DFT results

Calculations on Al7N5P2 in I-4m2 with PET-MAD-S 1.6 (machine-learned potential) yield a lowest zone-center optical phonon frequency (negative if imaginary) of 106.7 1/cm. Calculations on HfCo7 in P-6m2 with DFT (PBEsol) yield a lowest zone-center optical phonon frequency (negative if imaginary) of 87.64 1/cm. Calculations on V11Ni in Immm with PET-OMat-S (machine-learned potential) yield a lowest zone-center optical phonon frequency (negative if imaginary) of 142.5 1/cm. With HSE12, we obtain for VCr₇ in P4/mmm, #123 a lowest zone-center optical phonon frequency (negative if imaginary) of 198.4 1/cm. With DFT (r2SCAN), we obtain for TiSiSe in P4/nmm, #129 (cell parameters taken from ZrSiSe) a lowest zone-center optical phonon frequency (negative if imaginary) of 98.95 1/cm. With DFT (PBEsol), we obtain for USi3 in Pm-3m (+1.5% biaxial strain in the (001) plane, other dimensions held) a lowest zone-center optical phonon frequency (negative if imaginary) of 175.6 1/cm. With MACE-MPA-0 (machine-learned potential), we obtain for Sc₂Rh₄Pd₂B in I4/mmm, #139 a lowest zone-center optical phonon frequency (negative if imaginary) of 90.44 1/cm. Calculations on Mn₅Co in P6̄2m, #189 with MACE-MPA-0 (machine-learned potential) yield a lowest zone-center optical phonon frequency (negative if imaginary) of 107.1 1/cm.